When triclinic CaMnO4Se in No. 2 is calculated with r2SCAN+U, the density is 3.85 g/cm³ and the energy above competing phases is 110 meV/atom. We ran r²SCAN on tetragonal Ga4Ge3 in No. 139 and found that its density is 5.84 g/cm³, its energy above competing phases is 224 meV/atom, its cohesive energy is 3.06 eV/atom and its states at Fermi level is 0.26 per eV per atom. When hexagonal Fe11WNb5Zr2 in No. 187 is calculated with r²SCAN, the density is 8.71 g/cm³, the energy above competing phases is 55 meV/atom, the cohesive energy is 5.44 eV/atom and the states at Fermi level is 0.84 per eV per atom. When hexagonal Mn3WTaSi in No. 186 is calculated with r²SCAN, the density is 11.80 g/cm³, the energy above competing phases is 44 meV/atom, the cohesive energy is 5.29 eV/atom and the states at Fermi level is 0.67 per eV per atom. We ran r2SCAN+rVV10 on monoclinic Ir2RuO7 in No. 14 and found that its density is 9.02 g/cm³, its energy above competing phases is 34 meV/atom, its cohesive energy is 5.13 eV/atom and its states at Fermi level is 0.32 per eV per atom. We ran r²SCAN on La2Pa2O7 in Fd-3m and found that its density is 8.24 g/cm³, its energy above competing phases is -8 meV/atom and its cohesive energy is 7.50 eV/atom. When orthorhombic Cu5P2 in No. 72 (without spin polarization) is calculated with r2SCAN+rVV10, the density is 7.36 g/cm³, the cohesive energy is 4.00 eV/atom and the states at Fermi level is 0.258 per eV per atom. We ran r2SCAN+U on SrZnNiO3 in P21/m and found that its density is 5.85 g/cm³ and its energy above competing phases is 70 meV/atom. When CoPd2Au6Zn9 in P-31m is calculated with r²SCAN, the density is 12.66 g/cm³, the energy above competing phases is 21 meV/atom, the cohesive energy is 2.87 eV/atom and the states at Fermi level is 0.27 per eV per atom. When MgTi3O4 in R-3 is calculated with r2SCAN+U, the density is 4.43 g/cm³ and the energy above competing phases is 93 meV/atom. When triclinic WNi2O5 in No. 2 is calculated with r2SCAN+U, the density is 6.67 g/cm³ and the energy above competing phases is 103 meV/atom. We ran r2SCAN+rVV10 on SnTaO4 in I-42m and found that its density is 7.20 g/cm³, its energy above competing phases is 171 meV/atom and its cohesive energy is 6.28 eV/atom.